Crystal; Space group; Functional; Fermi-level limit for hole doping measured upward from the top of the valence band [eV]; n-type doping limit (E_CBM − E_F) [eV]
Ca2AuSb; Fm-3m; r²SCAN+rVV10 with HSE06 band edges; -0.50; 0.01
moissanite-6H (silicon carbide); -; r²SCAN with HSE06 band edges; -0.66; -1.55
Pt2SnS6; C2/m; r²SCAN+rVV10 with HSE06 band edges; -0.21; -0.65
AgCd2AlS4; I-42m; r²SCAN with HSE06 band edges; 0.72; 0.43